First-principles data

The (110) surface plane of L10 CuNi (15.7 Å thin film) was studied in MEAM (force field), where its surface formation energy equals 1.57 J m-2.
Within revPBE, the (10-10) surface plane of Mg6SeTe5 [P-3m1, No. 164] (3.6 Å thin film) (remark: doubtful: it includes the strain energy of another functional's geometry) is found to have a surface formation energy of 0.41 J m-2.
The (100) surface plane of VCoSi [Pnma, No. 62] (6.0 Å thin film) was studied in PET-OMAD-S (machine-learned potential), where its surface formation energy equals 3.39 J m-2.
Within PET-OMAD-S (machine-learned potential), the (010) surface plane of InGaN2 [Cm, No. 8] (6.7 Å thin film) is found to have a surface formation energy of 1.48 J m-2.
Within rigid-ion Morse (force field), the (11-20) surface of LiFeO2 [R-3m] (8.4 Å film) is found to have a surface formation energy of 3.22 J m-2.
Within PBE, the (010) surface plane of PtPdGe2 [P2_1/m, No. 11] (5.5 Å thin film) (remark: doubtful: it includes the strain energy of another functional's geometry) is found to have a surface formation energy of 1.14 J m-2.
The (110) surface of HfTiGe2Si2 [F222] (6.5 Å film) was studied in PET-OMat-S (machine-learned potential), where its surface formation energy equals 1.42 J m-2.
Within TPSS, the (100) surface of Ga2AlSb3 [Imm2] (8.7 Å film) (remark: doubtful: it includes the strain energy of another functional's geometry) is found to have a surface formation energy of 0.48 J m-2.
The (001) surface of β-PtI2 [P21/c] (6.7 Å film) was studied in LDA (remark: doubtful: it includes the strain energy of another functional's geometry), where its surface formation energy equals 0.57 J m-2.
Within PBE, the (10-10) surface plane of PdNiBi2 [P-3m1, No. 164] (7.4 Å thin film) is found to have a surface formation energy of 0.65 J m-2.
Within LDA, the (001) surface of rutile HfO2 [P42/mnm] (8.0 Å film) (remark: doubtful: it includes the strain energy of another functional's geometry) is found to have a surface formation energy of 2.38 J m-2.
The (110) surface plane of zinc silicate [I-42d, No. 122] (9.9 Å thin film) was studied in SevenNet-0 (machine-learned potential), where its surface formation energy equals 0.82 J m-2.